Task: estimate the r²SCAN result for NiZrS$_2$ in Pnma.
Answer: electronic DOS at the Fermi energy 0.018 per eV per atom

Q: What does r²SCAN give for SrAg$_2$GaAl in Imm2 (remark: metallic, and in good metals electrons carry most of the heat)?
A: The B/G ratio is 3.19, the v$_l$ is 3.84 km s⁻¹, the transverse speed of sound is 1.80 km s⁻¹, the v$_m$ is 2.03 km s⁻¹, the Debye temperature (Θ$_D$) is 215 K and the amorphous limit of the lattice thermal conductivity is 0.53 W m⁻¹ K⁻¹.

Task: estimate the r²SCAN result for YMg$_8$Zn$_4$ in I4/mmm.
Answer: avg. Bader charge (Y) 1.31 e, avg. Bader charge (Mg) 1.21 e and avg. Bader charge (Zn) -2.54 e

Task: estimate the r²SCAN+rVV10 result for Tl2PoCl6 in P21/c.
Answer: cell volume per atom 29.1 Å³ per atom

Task: estimate the r²SCAN+U result for ZnMn3O6 in P21/c.
Answer: ⟨V$_{Bader}$⟩(Zn) 9.6 Å3, ⟨V$_{Bader}$⟩(Mn) 7.7 Å3 and ⟨V$_{Bader}$⟩(O) 11.4 Å3

Task: estimate the r²SCAN result for Cu$_3$Al in P4/mmm.
Answer: unscreened Drude plasma energy 8.44 eV, ħω of the lowest plasmon 15.29 eV, −ε′/ε″ (633 nm) 2.5, solar absorptance of an opaque sample 22 %, visible light transmittance of a 10 nm film 48 % and spectral width of the indefinite-permittivity range 0.00 eV

Q: What does r²SCAN shifted to the HSE06 gap with spin–orbit coupling give for Li$_4$HI$_5$ in Cm?
A: The static refractive index n(0) is 1.81, the electronic contribution to the dielectric constant is 3.29, the n at 589 nm is 1.86, the optical anisotropy Δn in the long-wavelength limit is 0.077, the optical anisotropy Δn (589 nm) is 0.095 and the ν$_d$ is 24.

Q: What does r²SCAN give for Sr$_3$Pd$_4$Zn$_4$ in Immm?
A: The shear modulus μ is 21.6 GPa, the E-modulus is 58.3 GPa, the Poisson's ratio is 0.35, the mass per unit volume is 6.48 g/cm3, the bulk modulus −V(∂P/∂V) is 61.5 GPa and the universal elastic anisotropy index is 0.34.

Task: estimate the r²SCAN result for Sr3V2O8 in R-3m.
Answer: principal component of the electric field gradient at the vanadium site -0.84 ×10²¹ V/m², η of the EFG at V 0.00, modulus of the vanadium nuclear quadrupole coupling e²Qq/h 1.06 MHz and highest nuclear quadrupole resonance frequency of vanadium 0.226 MHz

Q: What does r²SCAN give for Sc$_5$Ni$_2$Pd in I4/mcm?
A: The cell volume per atom is 18.7 Å³ per atom.

Q: What does r²SCAN shifted to the HSE06 gap give for ordered ZnGe$_{0.5}$Si$_{0.5}$N$_2$ in I$\bar{4}$?
A: The lowest photon energy with direct absorption coefficient α$_{dir}$ ≥ 1 μm⁻¹ is 4.10 eV, the calculated offset of the absorption onset above the band gap is 0.09 eV, the lowest photon energy with direct absorption coefficient α$_{dir}$ ≥ 10 μm⁻¹ is 5.07 eV, the 589 nm absorption coefficient due to k-conserving transitions is 0.00 per μm and the photovoltaic efficiency limit of a 0.5 μm film from direct optical transitions is 0.0 %.

Task: estimate the r²SCAN result for Sr$_2$Rh$_5$B$_4$ in Fmmm.
Answer: CIELAB lightness L* 74, CIELAB a* 3, b* 6 and chroma (C*$_{ab}$) 7